compound & symmetry & system & theory & remark & result \\
\hline
HfC & Fm-3m & Ag migration by the vacancy mechanism, on C's site, paired with a vacancy of C, rich limits set by the pure elements or spontaneous vacancies, ignoring other compounds & optB86b-vdW on r2SCAN geometries & the same calculation in r2SCAN missed its lab check; diffusion in real samples may be far faster & Q with thermal equilibrium vacancies (Hf-rich limit) 3.63 eV; Q with thermal equilibrium vacancies (C-rich limit) 5.04 eV \\
Cu & Fm-3m, cubic & Cd diffusion by exchange with a vacancy, on Cu's site, paired with a vacancy of Cu & PBEsol on r2SCAN geometries & the same calculation in r2SCAN missed its lab check on differences between solutes & diffusion activation energy at the equilibrium vacancy concentration 1.82 eV; Q at fixed vacancy concentration 0.57 eV \\
IrSi & Pnma & W migration by the vacancy mechanism, on Ir's site, paired with a vacancy of Ir, axes b < a < c, rich limits set by the pure elements or spontaneous vacancies, ignoring other compounds & PBEsol on r2SCAN geometries & the same calculation in r2SCAN missed its lab check; a lower path may be missing; diffusion in real samples may be far faster & Q with thermal equilibrium vacancies (Ir-rich limit) 5.02 eV; Q with thermal equilibrium vacancies (Si-rich limit) 3.57 eV \\
Al2 Pt1 & Fm-3m, cubic & Sn diffusion by exchange with a vacancy, on Al's site, paired with a vacancy of Al, rich limits set by the pure elements or spontaneous vacancies, ignoring other compounds & optB86b-vdW on r2SCAN geometries & the same calculation in r2SCAN missed its lab check; diffusion in real samples may be far faster & Q with thermal equilibrium vacancies (Pt-rich limit) 1.73 eV; Q with thermal equilibrium vacancies (Al-rich limit) 3.05 eV \\
N1 Ta1 & P-62m, hexagonal & Au diffusion by exchange with a vacancy, on Ta's site, paired with a vacancy of Ta, rich limits set by the pure elements or spontaneous vacancies, ignoring other compounds & r2SCAN meta-GGA & this method missed its lab check; may not be converged with the cell's size; diffusion in real samples may be far faster & Q with thermal equilibrium vacancies (Ta-rich limit) 6.63 eV; Q with thermal equilibrium vacancies (N-rich limit) 3.93 eV \\
Si2 Ta1 & P6$_{2}$22, hexagonal & Nb diffusion by exchange with a vacancy, on Ta's site, paired with a vacancy of Ta, rich limits set by the pure elements or spontaneous vacancies, ignoring other compounds & r2SCAN meta-GGA & this method missed its lab check; an upper bound; diffusion in real samples may be far faster & Q with thermal equilibrium vacancies (Ta-rich limit) 9.08 eV; Q with thermal equilibrium vacancies (Si-rich limit) 7.70 eV \\
Al3 Sc1 & Pm-3m, cubic & Hf diffusion by exchange with a vacancy, starting from Hf on Al's site and a vacancy of Al, whose lowest pair has Hf moved to Sc's site, rich limits set by the pure elements or spontaneous vacancies, ignoring other compounds & RPBE on r2SCAN geometries & the same calculation in r2SCAN missed its lab check; an upper bound; diffusion in real samples may be far faster & Q with thermal equilibrium vacancies (Al-rich limit) 2.30 eV; Q with thermal equilibrium vacancies (Sc-rich limit) 1.72 eV \\
C1 W1 & P-6m2, hexagonal & Sc diffusion by exchange with a vacancy, on W's site, paired with a vacancy of W, rich limits set by the pure elements or spontaneous vacancies, ignoring other compounds & PBEsol on r2SCAN geometries & the same calculation in r2SCAN missed its lab check; may not be converged with the cell's size; diffusion in real samples may be far faster & Q with thermal equilibrium vacancies (W-rich limit) 10.05 eV; Q with thermal equilibrium vacancies (C-rich limit) 9.55 eV \\